DFT results

r2SCAN on HSE06 geometries run on wurtzite AlN in P63mc, Pt on Al's site, charge +2, spin 1/2, about Cs symmetry, nucleus: Al with 4 N at 1.85 to 1.94 Å, 2.97 Å from the atom with the most spin, mean of 2 alike finished: ²⁷Al CQ = 7.94 MHz, Voronoi spin population of the atom = 0.000 electrons
PBEsol on HSE06 geometries run on α-Al2O3 in R-3c, Mg on Al's site next to Mg on Al's site, charge -1, spin 1/2, about C1 symmetry, nucleus: Al with 6 O at 1.83 to 2.01 Å, 1.83 Å from the atom with the most spin finished: ²⁷Al CQ = 3.45 MHz, Voronoi spin population of the atom = -0.004 electrons